First-principles data

MoWP2I2 (space group P-6m2), at 2 gigapascals; PBE+D3(BJ); ΔV/V<sub>0</sub> -2.599 %
YLuAl2O6 (space group P-3m1), at 5 gigapascals; PBEsol; ΔV/V<sub>0</sub> -2.452 %
Sc<sub>4</sub>YAl<sub>2</sub>N<sub>7</sub> (space group R3m, no. 160), pressurized to 4 GPa; PBE; ΔV/V<sub>0</sub> -1.908 %
Hf<sub>3</sub>Nb<sub>3</sub>C<sub>4</sub> (space group P3m1, no. 156), pressurized to 2.5 GPa; r²SCAN; ΔV/V<sub>0</sub> -1.367 %
MoVS<sub>4</sub> (space group P-6m2, no. 187), pressurized to 1 GPa; rev-vdW-DF2; ΔV/V<sub>0</sub> -2.082 %
Mn2NiAuSb2 (space group R3m), at 8 GPa; PBEsol; ΔV/V<sub>0</sub> -6.302 %
BN (space group P-6m2), at 4 GPa; rVV10; ΔV/V<sub>0</sub> -7.649 %
TaVO<sub>5</sub> (space group I4mm, no. 107), pressurized to 6 GPa; PBEsol; ΔV/V<sub>0</sub> -3.926 %
WMoCo6 (space group P-6m2), at 20 GPa; PBE; ΔV/V<sub>0</sub> -6.223 %
TiMo<sub>2</sub>ReTe<sub>8</sub> (space group P-6m2, no. 187), pressurized to 2 GPa; rev-vdW-DF2; ΔV/V<sub>0</sub> -4.925 %
TaNi<sub>2</sub> (space group I4/mmm, no. 139), pressurized to 5 GPa; PBEsol; ΔV/V<sub>0</sub> -2.012 %
Al<sub>5</sub>BN<sub>6</sub> (space group P3m1, no. 156), pressurized to 10 GPa; r²SCAN; ΔV/V<sub>0</sub> -4.030 %
NbReS<sub>4</sub> (space group P-6m2, no. 187), pressurized to 2 GPa; rev-vdW-DF2; ΔV/V<sub>0</sub> -3.638 %
TiMo (space group R-3m), at 1.5 GPa; r²SCAN; ΔV/V<sub>0</sub> -0.860 %
Ge<sub>2</sub>SnMgO<sub>4</sub> (space group P4mm, no. 99), pressurized to 1.5 GPa; rVV10; ΔV/V<sub>0</sub> -4.780 %
MoReS<sub>4</sub> (space group P-3m1, no. 164), pressurized to 6 GPa; PBE+D3(BJ); ΔV/V<sub>0</sub> -7.775 %